Computed values

Formula  Space group  System  measured  Functional  Remark  Result
BaSi2  P4332  niobium atom occupying a silicon lattice site (NbSi), site fraction 1/16  undoped BaSi2 (orthorhombic, BaSi2 type, Pnma): band gap 1.3 eV (300 K, indirect; one of two listed values)  r²SCANh  -  calculated max. energy gap near EF 0.805 eV; calculated gap between the highest occupied and lowest unoccupied levels 0.805 eV; total spin moment per cell 3 Bohr magnetons; largest single-site spin moment (m_max) 1.692 Bohr magnetons
VZn7  Fm-3m  mercury atom occupying a zinc lattice site (Hg_Zn) (next to 12 Zn), site fraction 1/28  -  GGA-PBEsol  doubtful  density of states within about 0.4 eV of the Fermi energy 0.459 states/eV per atom; spin polarisation near the Fermi level -1.73 %; total spin moment per cell 0.919 Bohr magnetons; largest single-site spin moment (m_max) 0.959 Bohr magnetons
Ge2IrTi2  P4/mnc  -  -  HSE03  -  calculated band gap 0.0 eV
Ni2YZn  Pmma  (001) facet, film 6.5 angstroms in thickness  -  HSE06  doubtful: it includes the strain energy of another functional's geometry  surface energy γ 0.9 J/m²
orthorhombic CoSe2  Pnnm  (010) facet, film 14.3 angstroms in thickness  bulk CoSe2 (phase not stated): band gap 0 eV (a metal, no gap)  GGA-PBEsol  -  calculated band gap 0.0 eV
Cu9GeZn2  P4/mmm  neutral germanium vacancy (VGe), 48-atom supercell, elemental reference states  -  MACE-MPA-0 (machine-learned potential)  -  E_f 1.0 eV
Pt2Au4GaSn5  P1  far pair  -  r²SCAN  -  density of states within about 0.4 eV of the Fermi energy 0.360 states/eV per atom; pairwise interaction energy ΔE_int (positive = repulsive) -0.029 eV
V2Pt9Ag  P4/mmm  neutral Ag-on-Pt antisite (site 3 of 4), 24-atom cell  -  r²SCAN  -  density of states within about 0.4 eV of the Fermi energy 0.846 states/eV per atom; spin polarisation near the Fermi level 29.71 %; total spin moment per cell 4.171 Bohr magnetons; largest single-site spin moment (m_max) 1.538 Bohr magnetons